First-principles data

LiTaO3 [R-3c], at 12 GPa
functional: PBEsol
relative volume variation: -6.214 %

BaCaTi2O6 [P4/mmm], at 8 GPa
functional: r2SCAN
relative volume variation: -3.880 %

RhCo [R-3m], at 3 GPa
functional: PBEsol
relative volume variation: -1.207 %

Nb2Se5 [I4/mmm], at 4 GPa
functional: PBEsol
relative volume variation: -11.91 %

Ga2Al2B3As7 [I-4m2], at 5 GPa
functional: PBEsol
relative volume variation: -4.798 %

ScYO3 [P63/mmc], at 3 GPa
functional: PBE
relative volume variation: -2.139 %

TiAgAl2 [P4/mmm], at 6 GPa
functional: PBE
relative volume variation: -4.834 %

SrFe2ZrO6 [P4/mmm], at 3 GPa
functional: LDA
relative volume variation: -1.240 %

SrAl2ZrO6 [P4/mmm], at 3 GPa
functional: PBEsol
relative volume variation: -1.391 %

ordered PbS0.2Te0.8 [I4/mmm], at 2 GPa
functional: PBE
relative volume variation: -4.459 %

TlInSSe [P4/mmm], at 0.5 GPa
functional: PBE
relative volume variation: -0.931 %

WMoP2Br2 [P-6m2], at 0.5 GPa
functional: rev-vdW-DF2
relative volume variation: -0.770 %

CaMn2Sb2 [P-3m1], at 6 GPa
functional: PBE
relative volume variation: -10.69 %

Zn6SSe3Te2 [P3m1], at 3 GPa
functional: PBE
relative volume variation: -4.919 %

InAl2 [I4/mmm], at 8 GPa
functional: PBEsol
relative volume variation: -9.687 %

merenskyite (PdTe2), at 3 GPa
functional: r2SCAN
relative volume variation: -4.836 %